r2SCAN predicts that Ni on Os's site in OsAl in Pm-3m (rich limits set by the pure elements or spontaneous vacancies, ignoring other compounds) (remark: not checked against measurements) has a solution energy of Ni under Os-rich conditions, relative to bulk Ni of -0.52 eV and a solution energy of Ni under Al-rich conditions, relative to bulk Ni of -1.41 eV.

ωB97X-D3(BJ) gives the gas-phase adduct of Ti(NH2)3Cl with NH3 preceding protonolysis to Ti(NH2)4 and HCl (singlet) a r(H–Cl) for the bond made in the reaction of 2.97 Å and a hydrogen-chlorine bond order from Mayer analysis for the bond that the reaction forms of 0.00.

ωB97M-V/SMD//B3LYP-D4 with no outer waters predicts that the uncharged aqueous species [WO(C2H3O2)(OH)2(H2O)2] (distorted octahedral, doublet, ligand bound by 1 carboxyl O; ligand, in any protonation state: acetate) has a Wiberg bond order of the W–O(carboxyl) bond of 0.46, a WBI for the terminal W–oxo bond of 1.79, a minimum W–OH Wiberg bond order of 0.75, a maximum W–OH Wiberg bond index of 0.78, a lowest W–H2O bond order (Wiberg) of 0.19 and a WBI_max(W–OH₂) of 0.36.

r2SCAN gives an In atom (bonded to 6 O; 2.58 Å from the defect) at an O vacancy holding two H (charge +2; as one H on metal and a hydroxyl; the missing O was bonded to 3 Ga; nearest metals Ga at 1.5 Å, Zn at 2.9 Å, Ga at 3.0 Å, Ga at 3.0 Å and Ga at 3.0 Å) in amorphous In-Ga-Zn oxide (In:Ga:Zn = 1:4:1) (remark: such values missed their lab check, which had only other elements; a learned potential made the glass; includes a lasting rearrangement of the glass; the sign means little, as η is near 1) a QCC C_Q for In-115 of -164 MHz and an asymmetry parameter η of the electric field gradient tensor of 0.97.